Calculated properties

| Compound | Symmetry | Theory | Result |
|---|---|---|---|
| In3Au3Sb | R-3 | r²SCAN | minimum gold–indium bond distance d_min 2.77 Å; minimum gold–antimony bond distance d_min 2.88 Å |
| In3SbS2 | Pmn21 | r2SCAN+rVV10 | number of 5s electrons per indium atom in filled states 1.3; centre of gravity of the occupied In 5s states with respect to the Fermi energy -4.94 eV; number of 5p electrons per indium atom in filled states 1.5; number of 5s electrons per antimony atom in filled states 1.5; centre of gravity of the occupied Sb 5s states with respect to the Fermi energy -9.49 eV; number of 5p electrons per antimony atom in filled states 3.4 |
| Bi2CoTm6 | P-62m | r2SCAN+rVV10 | number of 6p electrons per bismuth atom in filled states 3.8; centre of gravity of the occupied Bi 6p states with respect to the Fermi energy -3.13 eV |
| HgPbK2I4 | C2/m | r2SCAN+rVV10 | mean K Bader volume 22.5 Å3; mean Pb Bader volume 26.9 Å3; mean Hg Bader volume 44.6 Å3; mean I Bader volume 51.6 Å3 |
| Ga12NiEr4 | Im-3m | r²SCAN | free-carrier plasma frequency 3.34 eV; root-mean-square Fermi velocity 6.43 ×10⁵ m/s; ρλ 30.6 ×10⁻¹⁶ Ω m² |
| Ba3RbSbO6 | R-3c | r2SCAN shifted to the HSE06 gap | ordinary index no at 589 nm (E ⊥ c) 1.93; refractive index along the c axis at 589 nm 1.91 |
| Y2LiRbO4 | Cmcm | r²SCAN | conduction-band effective mass 0.78 m_e |
| NpPa2CdO8 | I-4m2 | HSE | calculated direct gap Eg^dir 3.34 eV |
| Ga16Co3Er4 | P4/mmm | r²SCAN | CIELAB lightness 80; a* value 0.00; b* value 0.00; C* 0.00 |
| Yb5Ru19P12 | P-62m | r²SCAN | D(EF) 0.96 per eV per atom |
| β-AlK3F6 | I4/m | r²SCAN | average net Bader charge per K atom 0.90 e; average net Bader charge per Al atom 2.63 e; average net Bader charge per F atom -0.89 e |
| WVBaO6 | C2 | r2SCAN+U | m(V) 0.80 μ_B |